DFT results

Within r2SCAN+D3(BJ)-ATM, orthorhombic Rh5Ge3 (100) (space group Pbam, No. 55) (5.4 Å film) is found to have a work function φ of 4.55 eV.
Within HSE06, the (010) surface of Cu2SnTe3 (space group Imm2) (12.9 Å film) is found to have an ionization potential of 4.79 eV.